According to r2SCAN+rVV10 on rescaled PBEsol geometries, the step along [1-12] on the (110) surface of Ir [Fm-3m] (unreconstructed, one layer high) (remark: not checked against measurements; not converged with the slab's thickness or the k-mesh; fitted to a few narrow terraces) has a step-step interaction coefficient A (energy per unit length A/w², terrace width w) of 523 meV Å. At the RPBE//r2SCAN+rVV10 level, the reaction O-H* + InCp → O-In* + CpH (first ligand exchange) on hydroxylated HfO2(-111) of the monoclinic phase, with 2.3 terminal and 2.3 bridging OH groups per nm² (1.31 nm² surface cell) (remark: not checked against measurements) shows a reactant adsorption energy (negative if bound) of 0.32 eV and a final-state energy with the by-product desorbed, referenced to the isolated reactants (best site found) of -0.01 eV. At the RPBE on r2SCAN geometries level, vacancy-assisted Ge migration in MoP [P-6m2, hexagonal] (Mo-site species + V_Mo pair, chemical-potential range cut off by elemental precipitation or spontaneous vacancies, stability against other compounds not imposed) (remark: the same calculation in r2SCAN missed its lab check; a structure wasn't relaxed in its final electronic state; an upper bound; diffusion in real samples may be far faster) shows a diffusion activation energy at the equilibrium vacancy concentration under Mo-rich conditions of 5.44 eV and a diffusion activation energy at the equilibrium vacancy concentration under P-rich conditions of 4.18 eV. At the PBEsol ΔSCF on r2SCAN+rVV10 geometries level, an F atom (bonded to Si of the surface; one of 2 alike) of reacted F2 (split into 2 × F (on Si)) on bare (0001) β-Si3N4 (areal coverage of 0.67 per square nanometer) (remark: not checked against measurements; the surface is metastable, as it has a lower form; other products may be lower) shows a F 1s core-level shift (CLS) from F bonded to F in the free F2 molecule of -5.90 eV. According to LDA on r2SCAN+rVV10 geometries, a short-circuited Mo(110)/ZrO2(001)/Mo(110) capacitor with a polar Pca2_1 film (8 cation planes thick, bcc Mo strained to fit the film, abrupt single-domain model, polarization counted from cubic fluorite, with 1/2 N added for each outermost cation at its top interface, polarized away from the top interface) (remark: the same calculation in HSE06 missed its lab check) has an n-type SBH (polarization away from the interface) of 1.24 eV, an n-type Schottky barrier with polarisation pointing towards the interface of 1.17 eV, a p-type Schottky barrier with polarisation pointing away from the interface of 2.58 eV and a Φp (P pointing toward the interface) of 2.64 eV. At the r2SCAN level, a Ga atom (neighbours O at 1.87, 1.88 and 1.91 Å; H at 1.55 Å; nearest metal Ga at 3.17 Å; 1.56 Å from the defect) at an O vacancy holding one H (charge +1; as H on metal; the missing O was bonded to 2 In and 2 Ga; nearest metals Ga at 1.8 Å, Ga at 2.6 Å, In at 2.7 Å, Ga at 3.5 Å and Ga at 3.5 Å) in amorphous In-Ga oxide (In:Ga = 2:1) (remark: such values missed their lab check; a learned potential made the glass; includes a lasting rearrangement of the glass) shows a ⁷¹Ga NMR quadrupolar coupling parameter C_Q of -24.2 MHz and a ηQ of 0.71. According to DD-PBE0 on HSE06 geometries, Mg incorporated on the Zr sublattice adjacent to Ta incorporated on the Zr sublattice (Mg_Zr–Ta_Zr) in monoclinic ZrO2 [P2_1/c, monoclinic] (charge -2, spin 1/2, about C1 symmetry, nucleus: O with 3 Zr at 2.13 to 2.27 Å and 1 Ta at 2.19 Å, 2.19 Å from the atom with the most spin) has an isotropic hyperfine interaction with the oxygen-17 nucleus of 0.63 MHz, an A_dip(¹⁷O) (A∥ = A_iso + 2A_dip) of -3.81 MHz, an oxygen-17 quadrupole coupling constant (QCC) of -1.06 MHz and an atomic spin population (Voronoi partitioning) of 0.040 electrons. At the PBEsol level, the band of the antisymmetric Al-O stretch of O bonded to three Al (mixed with the Al-O stretch of O bonded to Al and Mo; the higher in wavenumber of 2 such; one mode per cell) at the reacting site after the step MoO2Cl2 → MoOCl2* + O* on bare (111)-oriented Al (1.1 nm² supercell) (remark: such values missed their lab check in r2SCAN+rVV10; the product may have lower forms) shows an ω_harm of 592 cm⁻¹. According to DD-RSH-CAM, Ag on Pb's site in Pb2ZrTiO6 [R3m] (on the 3a site with 9 O neighbours at a mean 2.77 Å) has a distance between Ag and its nearest neighbor O in the +1 charge state of 1.97 angstrom, an Ag off-site displacement, q = +1 of 1.45 angstrom, a distance between Ag and its nearest neighbor O in the -1 charge state of 2.61 angstrom, an Ag off-site displacement, q = -1 of 0.17 angstrom, a distance between Ag and its nearest neighbor O in the -2 charge state of 2.59 angstrom and an Ag off-site displacement, q = -2 of 0.14 angstrom. According to RPBE on r2SCAN geometries, an P atom occupying an Cu site in amorphous Cu50Ta50 (mean value over the sites sampled) (remark: the same calculation in r2SCAN missed its lab check; a learned potential made the glass; only 1 site gave a value; sites were chosen for an easy hop of the host's atom) has an activation energy of the vacancy hop relative to that of Cu itself (difference in barriers minus vacancy binding) of 0.40 eV. At the HSE06 level, a Si vacancy with added 4 H near the interface of Si4O5N2 on Si(001) (Si side of interface 1, d = 1.0 Å) (remark: one site in one model; one charge is only metastable; this method missed its lab check) shows a trap energy ET − EV for the +2/0 transition, referenced to the Si valence band of -0.19 eV. At the HSE06 level, Bi incorporated on the Si sublattice (Bi_Si) in alpha-quartz SiO2 (charge 0, spin 1/2, about C1 symmetry, nucleus: O with 1 Si at 1.62 Å and 1 Bi at 2.11 Å, with the most spin) shows a ¹⁷O principal hyperfine coupling constant (smallest in magnitude) of -25.1 MHz, an intermediate-magnitude principal value of the ¹⁷O hyperfine tensor of -25.7 MHz, a ¹⁷O principal hyperfine coupling constant (largest in magnitude) of -182 MHz and a core correction A1c to the ¹⁷O Fermi-contact hyperfine coupling of 43.7 MHz. According to r2SCAN, oxygen vacancy in amorphous mixed In–Sn oxide, metal ratio In:Sn = 9:1 (mean across sites) (remark: a learned potential made the glass; not checked against measurements; the RPA puts such levels lower in energy; some of its traps are shallow in r2SCAN, and may ionise in a larger cell; leaves out sites that trap nothing; at some sites another trap is over 1 eV lower) has a (0/2+) level's depth below the conduction band minimum of -1.12 eV, an energy separation EC − ET for the +2/0 transition, each charge state having made any downhill hop of -1.28 eV and a +2/0 transition level below the conduction band, with both charges kept at one site of -0.74 eV. At the DD-r2SCAN level, C on N's site next to Mg on Al's site in wurtzite AlN [P63mc] (in its lowest form at each charge) (remark: the spin is unsure; not checked against measurements) shows a (−/0) level relative to the valence band maximum of 1.75 eV, a dε(0/-1)/dP, referenced to the VBM of 0 meV/GPa and a pressure coefficient of the energy separation from the (0/-1) level up to the CBM of 44 meV/GPa. At the PBE0-D4//rev-vdW-DF2 level, the sublimation 1/2 Co2(C8H17N2)4(s) → CoC16H34N4(g) (C8H17N2 has SMILES CC[N-]C(C)=NC(C)(C)C) (4 formula units per primitive cell of the P21/c molecular crystal) (remark: the same calculation in rev-vdW-DF2 missed its lab check on differences between like compounds) shows a sublimation energy at 0 K without ZPE of 113.8 kJ/mol and a ΔH_subl at 298 K (est., static energy less 2RT) of 108.8 kJ/mol. At the RPBE ΔSCF on r2SCAN+rVV10 geometries level, a Cl atom (bonded to B; accepting 2 H bonds from N; one of 3 alike) of intact adsorbed BCl3 on (111) surface of TiN with a full NH overlayer where the next nitrogen layer would lie (areal coverage of 1.08 per square nanometer) (remark: its lab check passed, but had no case like this; an idealized termination) shows a Cl 2p3/2 core-level binding energy (CLBE, Fermi-level reference, aligned to one measured peak) of 199.07 eV. At the r2SCAN+rVV10//rev-vdW-DF2 level, the reaction Ni(dmap)2* + H* → Ni(dmap)* + Hdmap* on Ni/Si-terminated NiSi(010) (axes b < a < c) (Hdmap: 1-dimethylamino-2-propanol, dmap: 1-dimethylamino-2-propoxide) (remark: the same calculation in rev-vdW-DF2 missed its lab check; the surface itself rearranges; the path's real top is probably higher; only an estimate, as no saddle converged) shows an activation energy Ea (reference: reactants adsorbed separately) of 0.81 eV. According to r2SCAN on HSE06 geometries, Os incorporated on the Al sublattice (Os_Al) in sapphire (Al2O3) (charge 0, spin 1/2, about C3 symmetry, nucleus: Al with 6 O at 1.85 to 1.97 Å, 2.81 Å from the atom with the most spin, mean of 3 alike) has an e²qQ/h of ²⁷Al of -1.71 MHz and an atomic spin population (Voronoi partitioning) of 0.001 electrons. At the HSE06+D3(BJ) level, an S vacancy with added 2 H near the interface of amorphous SiO2 on monolayer MoS2 (1.5 Å into the monolayer MoS2 from interface 1) (remark: one site in one model; not checked against measurements) shows an E_bind(2 H) referenced to free atoms, positive for binding, q = +1 for both initial and final states of 5.88 eV, an E_bind(2 H) referenced to free atoms, positive for binding, q = 0 for both initial and final states of 5.08 eV, a binding energy (positive if bound) relative to 2 free H atoms (Fermi level at the VBM of monolayer MoS2) of 6.20 eV and a binding energy (positive if bound) relative to 2 free H atoms (Fermi level at mid-gap of monolayer MoS2) of 5.08 eV. At the LAK on r2SCAN geometries level, an O atom (bonded to 2 In and 1 Zn; 3.60 Å from the defect) at interstitial H (charge +1; as a hydroxyl; nearest metals In at 2.5 Å, In at 2.7 Å, In at 2.8 Å, Zn at 2.9 Å and Zn at 3.1 Å) in a-In–Ga–Zn–O with cation ratio In:Ga:Zn = 2:1:3 (remark: such values missed their lab check; a learned potential made the glass) shows a ¹⁷O quadrupole coupling constant (C_Q) of 4.47 MHz. According to r2SCAN+rVV10, Pca2₁ HfO2 with 12.5% Tb on cation sites, compensated by vacancies on 3.12% of O sites (zero stress, single Hf28Tb4O62 SQS cell, homogeneous polarization switching with polar and spacer layers interchanged) (remark: 4f levels left out) has a VTS per cation of 34.00 Å^3 and a calculated bandgap (at the transition state) of 4.41 eV. According to rev-vdW-DF2, H loss from SiH3CH3* to give SiH2CH3* and H* on the Si-terminated (112) facet of tetragonal-phase WSi2 already carrying 18.5 W adatoms per nm² (1.24 nm² surface supercell) (remark: not checked against measurements; an adsorbed state may be short-lived; it may split as it lands; the layer is metastable) has a reaction energy E_rxn, non-interacting separate adsorbates of -1.19 eV. According to r2SCAN-D4/SMD//B3LYP-D4, N(CH3)4⁺-assisted Si–N cleavage by aqueous OH⁻ in the Si(CH3)(OH)2-NHSiH3 model of SiCN (associative route in 1 M pre-associated etchant with 3 extra explicit solvent waters) (remark: this method missed its lab check; the change with temperature is unreliable; ωB97M-V's Si-N barriers are far below those from measured etch rates) has a log10 of the reaction rate per bond in 1/s from the Eyring equation at 80 °C with the preassociated etchant complex at 1 M of 3.1. At the HSE06-D3(BJ)//r2SCAN+rVV10 level, the ligand transfer F* + Zn(C2H5)2 → C2H5* + ZnF(C2H5), which hands C2H5 to a top Zr atom (originally bonded to 6 F) on β-ZrF4(-111) (1.80 nm² cell) (remark: r2SCAN+rVV10 missed its lab check on barriers; a lower path may exist; the product has a lower form) shows an effective barrier including desorption, defined as the largest rise from any state to a later state of 2.48 eV.